First-principles data

1. orthorhombic O3 Sn1 Sr1 (C222_1): DD-r2SCANH computed widest band gap in the vicinity of the Fermi level 5.042 eV, computed highest occupied to lowest unoccupied eigenvalue gap 5.042 eV [experimental value: O3 Sn1 Sr1 (Pnma): optical gap 3.88 eV (298 K, direct allowed transition, undoped, UV-visible absorption)]
2. tetragonal Sn1 Zr8 (I4/mmm): GGA-PBEsol (remark: without LO-TO splitting) maximum zone-center phonon frequency (no LO-TO splitting) 182 cm^-1
3. Rh5Pt3 (P4/mmm): HSE06 average DOS within approximately ±0.2 eV of the Fermi level 1.080 states/eV per atom
4. monoclinic La1 Ni8 P2 (C2/m), neutral vacant Ni site (next to 9 Ni and 1 P), 33-atom host supercell: HSE12s average DOS within approximately ±0.4 eV of the Fermi level 0.420 states/eV per atom
5. hexagonal Ca1 Cd1 Pb1 (P-62m): r²SCAN unit-cell parameter a 7.799 angstrom, c-axis lattice parameter 4.750 angstrom, mass density 7.161 g/cm³, ⟨d_NN⟩ 3.100 angstrom, minimum atomic pair distance r_min 2.974 angstrom
6. Zn2ZrSn3O10 (Cm): SevenNet-0 (machine-learned potential) G_VRH 44.69 GPa, Hill-averaged Young's modulus 120.9 GPa, ω_max(Γ) of the simulation cell 687.5 cm^-1, Poisson's ratio from the Hill-averaged bulk and shear moduli 0.352, longitudinal wave speed c_L in a polycrystal 5.938 km s⁻¹, aggregate shear-wave velocity V_S 2.834 km s⁻¹
7. tetragonal Fe6 Ir1 Rh1 Ti8 (I4/mmm): PET-OMat-S (machine-learned potential) atomic volume 13.5 Å^3/atom
8. L10 VRh, (110) facet, 15.3 Å slab: HSE06 average DOS within approximately ±0.2 eV of the Fermi level 0.738 states/eV per atom
9. InN (F-43m), W substituting for In, 1 in 27: TM (remark: doubtful) net magnetic moment of the simulation cell (spin only) 0.056 μ_B, largest local spin magnetic moment μ_spin 0.021 μ_B
10. Cd1 I2, Cd-site Zn in a sheet, substituted fraction x = 1/16: r²SCAN electron affinity χ 3.79 eV
11. hexagonal Al1 Co1 Hf3 In1 Zr3 (P-6): WC (remark: doubtful: it includes the strain energy of another functional's geometry) formation energy -0.28 eV atom⁻¹
12. zinc-blende ZnSe (F-43m), Zn-site Ru, substituted fraction x = 1/16: OFR2 (remark: doubtful: it includes the strain energy of another functional's geometry) ΔE_sub 3.56 eV